Simulation summary

WC gives a freestanding sheet of MoSeTe an average in-plane Young's modulus of the sheet of 96.96 N/m.

GFN1-xTB (tight binding) predicts that a freestanding sheet of AlB$_{3}$N$_{2}$P$_{2}$ has an average in-plane Young's modulus of the sheet of 135.6 N/m.